Simulation summary

Formula  Space group  System  Functional  Remark  Result
monoclinic intermetallic Ta2Pd4AgHg2  C2/m, #12  -  mBEEF  -  mean density of states in a window of roughly ±0.4 eV centred on EF 0.563 states/eV per atom
hexagonal intermetallic Sr2Ag3In6 (10-10)  P-62m, #189  slab thickness = 14.6 Å  AM05  doubtful  mean density of states in a window of roughly ±0.2 eV centred on EF 0.353 states/eV per atom
orthorhombic Cd3Zn2S2Te3  Imm2, #44  -  PBEsol  -  formation energy per atom -0.47 eV per atom
NbWSi3C5  P3m1  P substituting for C (site 4 of 5), 1 in 20  r2SCAN  -  mean density of states in a window of roughly ±0.4 eV centred on EF 0.327 states/eV per atom